Calculations on thermal atomic layer deposition of Rh on Rh(111) using [RhCl(CO)2]2 and Zn(C2H5)2 (doses: 10 Pa for 2 s then 100 Pa for 10 s, with 5 s purges) with a mean-field microkinetic model on optB88-vdW//rev-vdW-DF2 (worse than guessing on published processes) (remark: this model missed its lab check; the model has no sink for the precursor's carbon, so any that stays limits growth; saturation is unsure, as dense layers rebuild the surface; unlimited, CVD-like growth from an endless supply of gas, with solid C favoured) yield a net Rh growth per cycle (400 °C) of 95 atoms/nm².